DFT results

[HSE06] NaGd(SeO4)2 (P-1): theoretical Eg^dir = 5.78 eV
[HSE06] FeMn3O8 (R-3m, #166): theoretical Eg^dir = 3.08 eV